Simulation summary

r2SCAN+rVV10 run on CoMgSe2 [R3m] finished: largest local moment = 2.37 μB, net magnetization = 0.00 T, FM stabilisation energy against the most favourable competing order = -82 meV per magnetic atom